crystal  symmetry  system  functional  result
ScAgTe2O8 (010)  Cmmm  film 7.1 angstroms in thickness  HSEsol  calculated Eg^dir 1.039 eV
Ba2PdAg3Sb4  P-4m2  substitutional copper on the silver site (4-fold site), 1/12 substitution  DFT (r2SCAN)  electronic density of states near the Fermi level (within about 0.4 eV) 0.408 states/eV per atom
ErPtSb  F-43m  (110) surface, 4.6 Å film  DFT (r2SCAN)  electronic density of states near the Fermi level (within about 0.2 eV) 1.481 states/eV per atom; spin polarisation of the electronic states near the Fermi level -84.44 %; largest local spin magnetic moment μ_spin 2.813 μ_B
CuIn2PSe2  I-4m2  -  SevenNet-0 (machine-learned potential)  Hill-averaged shear modulus GH 21.00 GPa; Young's modulus (Voigt–Reuss–Hill average) 55.66 GPa; single-crystal elastic constant C11 86.82 GPa; single-crystal elastic constant C12 31.42 GPa; single-crystal elastic constant C13 42.21 GPa; single-crystal elastic constant C33 72.33 GPa
ZrRh5In4 (110)  P4/mmm  film 6.9 angstroms in thickness  PET-OMAD-S (machine-learned potential)  specific surface energy 1.22 J/m²
ZrTi3Fe4  P4/mmm  neutral Zr-on-Fe antisite, 32-atom cell, from the pure elements  DFT (PBEsol)  defect formation enthalpy ΔHf 2.86 eV
NbWS4  Cm  substitutional vanadium on the niobium site (site 1 of 2), 1/6 substitution  DFT (LDA)  electronic density of states near the Fermi level (within about 0.4 eV) 0.375 states/eV per atom; net spin magnetization integrated over the cell 0.000 μ_B; largest local spin magnetic moment μ_spin 0.000 μ_B
Ca2Ni3CuSi2  P3m1  -  DFT (PBEsol)  electronic density of states near the Fermi level (within about 0.4 eV) 0.510 states/eV per atom